half-Heusler MgPtSb; LAK; density of states within about 0.2 eV of the Fermi level: 0.396 states/eV per atom; mean Fermi velocity: 8.412 10⁵ m/s